DFT results

| Compound | Space group | Method | Remark | E_form [eV/atom] | lab value |
|---|---|---|---|---|---|
| Ge2SSe3 | Cm | PET-MAD-S 1.6+D3(BJ) (machine-learned potential) | - | -0.3 | - |
| Pb₆SSe₄Te | P3m1 | PET-OMat-S (machine-learned potential) | - | -0.5 | - |
| ordered Sn₀.₅Ge₀.₅O | Pc | LDA | - | -1.5 | - |
| UNI | P4/nmm | rVV10 | - | -1.6 | - |
| Mo₃Rh | Fm3̄m | LDA | - | 0.2 | - |
| SnGeO₃ | R3 | rVV10 | - | -1.6 | - |
| HgGaF₄ | P1̄ | r²SCAN+D3(BJ)+SOC | - | -2.3 | - |
| InGeSb | R-3m | r²SCAN | - | 0.0 | - |
| Mg₂GeS₄ | Fd3̄m | r²SCAN | - | -1.1 | - |
| SnFe₃Ge₂ | P6/mmm | r²SCAN | - | 0.1 | - |
| Mg2SrS3 | P-3m1 | PBEsol | - | -1.7 | - |
| β-cristobalite SiO2 | I-42d | HSE06 | doubtful: it includes the strain energy of another functional's geometry | -3.0 | SiO2 (amorphous, glass): formation enthalpy -903.49 kJ/mol, or -3.1213 eV/atom |
| YScO₃ (yttrium orthoscandate) | P2₁/m | r²SCAN | - | -3.8 | - |
| Hf2Mo2CN2 | Imm2 | r²SCAN+SOC | - | -0.8 | - |
| Cd5ZnSSe5 | R3 | WC | - | -0.6 | - |
| MgSn2Zn4O7 | R3m | r²SCAN | - | -1.5 | - |
| HfRhPtAl | I4̄m2 | r²SCAN | - | -1.1 | - |
| BeCd₂Se₃ | Cc | LDA | - | -0.6 | - |
| La₃CSn | Pm3̄m | r²SCAN | - | -0.6 | - |
| Mn₃PtN antiperovskite | - | rVV10 | not the ground state | -0.3 | - |
| ordered Hg₀.₂₅Cd₀.₇₅Se | P4̄3m | r²SCAN | - | -0.6 | - |
| Ti4SiN3 | R-3m | vdW-DF3-opt2 | - | -1.6 | - |
| D019 AlZr₃ | - | r²SCAN+SOC | - | -0.3 | - |
| MgGePAs | R3m | LDA | doubtful: it includes the strain energy of another functional's geometry | -0.2 | - |